Calculated properties

Formula, Space group, Method, Calculated band-gap energy [eV], experimental value
C26H32N8O6S2, #2, r2SCAN+rVV10, 2.8, -
Ca2Al3O6F, P-1, HSE, 6.3, -
MgTiPt, #164, r²SCAN, 0.0, -
GdVO3, #7, HSE, 2.0, -
Cu3B7O13I, #219, r2SCAN+U, 1.1, -
SrCa3Hf4O12, #6, HSE, 6.1, -
Mg2Ru12P7, #174, r²SCAN, 0.0, -
Bi4Ge3O12, I-43d, GW (G₀W₀@r2SCAN), 5.6, "band gap 4.1 eV (eulytite, 298 K, approximate)"